Calculated properties

DFT-r2SCAN gives In7GaAs8 in Pm (-2.25% isotropic strain within the (001) plane) an average volume per atom of 26.9 Å3/atom.
optB88-vdW gives TaNiAl2 in I4/mmm (at 1.5 GPa) an average volume per atom of 14.8 Å3/atom.